Computed values

## 3R graphite (C), (0001) biaxial strain, ε = -2.4%
r2SCAN+rVV10 results
lattice constant a: 2.398 Å
lattice constant c: 9.936 Å
density: 2.417 g/cm³
mean distance to the nearest neighbour: 1.385 Å
shortest distance from C to its first shell of neighbours: 1.385 Å
longest distance from C to its first shell of neighbours: 1.385 Å
experimental value: unstrained C (graphite β, rhombohedral, R-3m): a = 2.461, c = 10.061 Å (hexagonal axes); unstrained C (graphite, P63/mmc): density = 2.22 g/cm³ (293 K)

## trigonal Cs2PuCl6 (P-3m1)
PBEsol results
lattice constant a: 7.371 Å
lattice constant c: 6.029 Å
density: 4.230 g/cm³
mean distance to the nearest neighbour: 2.816 Å
shortest distance from Cs to its first shell of neighbours: 3.676 Å
longest distance from Cs to its first shell of neighbours: 3.692 Å
experimental value: a = 7.43, c = 6.03 Å (K2GeF6 type, powder)

## rhombohedral CuGeAsTe (R3m)
r2SCAN results
lattice constant a: 4.112 Å
lattice constant c: 20.11 Å
density: 5.728 g/cm³
mean distance to the nearest neighbour: 2.438 Å

## triclinic GaPS2Se2 (P1)
r2SCAN results
lattice constant a: 5.741 Å
lattice constant b: 5.747 Å
lattice constant c: 5.973 Å
density: 3.592 g/cm³
mean distance to the nearest neighbour: 2.151 Å

## tetragonal HfNi2Si2 (I4/mmm)
r2SCAN results
lattice constant a: 3.724 Å
lattice constant c: 9.624 Å
density: 8.762 g/cm³
mean distance to the nearest neighbour: 2.371 Å

## orthorhombic Ni2Al (Cmc21), pressure: 5 GPa
r2SCAN results
lattice constant a: 2.553 Å
lattice constant b: 8.049 Å
lattice constant c: 6.610 Å
density: 7.058 g/cm³
mean distance to the nearest neighbour: 2.417 Å
shortest distance from Al to its first shell of neighbours: 2.375 Å

## monoclinic AuAsTe4 (C2/m), pressure: 6 GPa
r2SCAN results
lattice constant a: 12.45 Å
lattice constant b: 4.137 Å
lattice constant c: 6.987 Å
density: 8.662 g/cm³
mean distance to the nearest neighbour: 2.804 Å
shortest distance from Te to its first shell of neighbours: 2.785 Å

## trigonal AlSiCN (P3m1)
r2SCAN results
lattice constant a: 3.091 Å
lattice constant c: 5.022 Å
density: 3.241 g/cm³
mean distance to the nearest neighbour: 1.846 Å
shortest distance from C to its first shell of neighbours: 1.871 Å
longest distance from C to its first shell of neighbours: 2.003 Å

## trigonal CdHg5Te6 (P3m1)
r2SCAN results
lattice constant a: 4.648 Å
lattice constant c: 22.75 Å
density: 7.337 g/cm³
mean distance to the nearest neighbour: 2.844 Å
shortest distance from Te to its first shell of neighbours: 2.840 Å
longest distance from Te to its first shell of neighbours: 2.852 Å

## tetragonal MoPd6Zn (P4/mmm)
r2SCAN results
lattice constant a: 3.885 Å
lattice constant c: 7.785 Å
density: 11.31 g/cm³
mean distance to the nearest neighbour: 2.730 Å

## Sr2TeH2 (I4/mmm)
r2SCAN results
lattice constant a: 4.171 Å
lattice constant c: 13.02 Å
density: 4.470 g/cm³
mean distance to the nearest neighbour: 2.691 Å

## trigonal InGa5PAs5 (P3m1)
r2SCAN results
lattice constant a: 4.017 Å
lattice constant c: 19.95 Å
density: 5.175 g/cm³
mean distance to the nearest neighbour: 2.450 Å

## cubic MgMo2O4 (Fd-3m)
r2SCAN results
lattice constant a: 8.523 Å
density: 6.013 g/cm³
mean distance to the nearest neighbour: 1.942 Å
shortest distance from Mo to its first shell of neighbours: 2.115 Å
longest distance from Mo to its first shell of neighbours: 2.115 Å

## BaSr2MgO (P4/mmm)
PBEsol results
lattice constant a: 5.129 Å
lattice constant c: 5.760 Å
density: 3.868 g/cm³
mean distance to the nearest neighbour: 2.840 Å

## triclinic In2GaAsPSb (P1)
r2SCAN results
lattice constant a: 4.259 Å
lattice constant b: 6.045 Å
lattice constant c: 7.381 Å
density: 5.302 g/cm³
mean distance to the nearest neighbour: 2.507 Å
mean distance from As to its 4 nearest neighbours: 2.585 Å

## monoclinic BaBiO3 (C2/m)
r2SCAN results
lattice constant a: 10.64 Å
lattice constant b: 6.150 Å
lattice constant c: 6.207 Å
density: 7.903 g/cm³
mean distance to the nearest neighbour: 2.258 Å
β of the conventional cell: 125.3 °
experimental value: a = 4.354 Å (perovskite, pseudo-cubic cell parameter of monoclinic crystal, powder x-ray diffraction, on the paper's own axes); BaBiO3 (orthorhombic): density = 7.88 g/cm³

## Cs2SeS2 (Cmc21)
r2SCAN results
lattice constant a: 7.793 Å
lattice constant b: 11.19 Å
lattice constant c: 8.206 Å
density: 3.796 g/cm³
mean distance to the nearest neighbour: 2.757 Å
mean distance from Se to its 2 nearest neighbours: 2.232 Å

## chalcopyrite CuInS2 (I-42d)
PBEsol results
lattice constant a: 5.484 Å
lattice constant c: 11.05 Å
density: 4.845 g/cm³
mean distance to the nearest neighbour: 2.334 Å
mean distance from Cu to its 4 nearest neighbours: 2.284 Å
experimental value: a = 5.51, c = 11.05 Å (roquesite), density = 4.75 g/cm³ (chalcopyrite)

## monoclinic LuBiO4 (C2/c)
HSE06 results
lattice constant a: 7.186 Å
lattice constant b: 11.01 Å
lattice constant c: 5.186 Å
density: 9.759 g/cm³
mean distance to the nearest neighbour: 2.059 Å
β of the conventional cell: 132.0 °

## PdTeSe (Pmn21)
r2SCAN results
lattice constant a: 4.040 Å
lattice constant b: 5.277 Å
lattice constant c: 6.563 Å
density: 7.431 g/cm³
mean distance to the nearest neighbour: 2.636 Å

## rhombohedral Pb5S4Te (R-3m), (11-20) biaxial strain, ε = +1%
HSE06 results
lattice constant a: 4.319 Å
lattice constant c: 53.14 Å
density: 7.561 g/cm³
mean distance to the nearest neighbour: 3.017 Å
shortest distance from Te to its first shell of neighbours: 3.216 Å
longest distance from Te to its first shell of neighbours: 3.223 Å

## orthorhombic IrPdSi2 (Pmc21)
r2SCAN results
lattice constant a: 3.484 Å
lattice constant b: 6.100 Å
lattice constant c: 5.463 Å
density: 10.15 g/cm³
mean distance to the nearest neighbour: 2.410 Å

## trigonal LiYTe2 (P3m1)
PBEsol results
lattice constant a: 4.334 Å
lattice constant c: 7.445 Å
density: 4.814 g/cm³
mean distance to the nearest neighbour: 2.803 Å

## trigonal KNaPH (P3m1)
r2SCAN results
lattice constant a: 4.967 Å
lattice constant c: 4.318 Å
density: 1.693 g/cm³
mean distance to the nearest neighbour: 2.178 Å